First-principles data

With transition-state theory with Eckart tunneling on ωB97M-V//ωB97X-D3(BJ), we obtain for the gas-phase formation of Mo(CH3O)Cl4 and HCl from MoCl5 and CH3OH by protonolysis (remark: this method missed its lab check on rates) a log10 of the rate constant in cm³ molecule⁻¹ s⁻¹ (100 °C, high-pressure limit) of -15.1, a log10 of the rate constant in cm³ molecule⁻¹ s⁻¹ (200 °C, high-pressure limit) of -14.9, a log10 of the rate constant in cm³ molecule⁻¹ s⁻¹ (300 °C, high-pressure limit) of -14.8 and a log10 of the rate constant in cm³ molecule⁻¹ s⁻¹ (400 °C, high-pressure limit) of -14.7.